Mn on Pt's site in free-standing monolayer 1T-PtSe2 | HSE06 (remark: such sites, shapes and spins missed their lab check) | Mn–Se bond length to the nearest neighbor (q = -1) 2.53 Å | atomic charge of Mn by Bader partitioning, total charge -1 1.20 e | total magnetic moment (spin only) in charge state -2 5 μB | Mn–Se bond length to the nearest neighbor (q = -2) 2.68 Å | atomic charge of Mn by Bader partitioning, total charge -2 1.18 e
γ-InSe, interstitial Mn | HSE06 | nearest-neighbor Mn-Se distance (charge state +2) 2.73 Å | nearest-neighbor Mn-Se distance (charge state 0) 2.49 Å